Simulation summary

[HSE06-D3(BJ)//r2SCAN+rVV10] clean Si(001) (2×1) with two atomic layers of Ge on top, neutral N atom on Si's site, A = 2.36 nm² per surface cell (remark: r2SCAN+rVV10 missed its lab check; includes a rearrangement of the surface): energy of the atom in the third layer under a dimer row relative to the ninth layer = -0.93 eV, E_seg, 9th → 4th layer, between dimer rows (negative if favorable) = -0.07 eV, segregation energy from layer 9 to layer 4 (beneath a dimer row), negative if favorable = -1.00 eV, layer-9-to-layer-6 segregation energy, negative values favour segregation = -0.04 eV
[RPBE//r2SCAN+rVV10] clean Si(001)-2×1 terminated by a monolayer of Ge, neutral Te atom on Si's site, A = 2.36 nm² per surface cell (remark: r2SCAN+rVV10 missed its lab check; includes a rearrangement of the surface; may include the trapping of the dopant's carrier): energy of the atom in the third layer under a dimer row relative to the ninth layer = -0.84 eV, segregation energy from layer 9 to layer 4 (beneath a dimer row), negative if favorable = -0.95 eV